| crystal | space group | system | method | ΔEf [eV] |
|---|---|---|---|---|
| Ga5As2Sb3 | Cm | neutral As-on-Sb antisite (site 1 of 3), 30-atom cell, from the pure elements | DFT (r2SCAN) | -0.5 |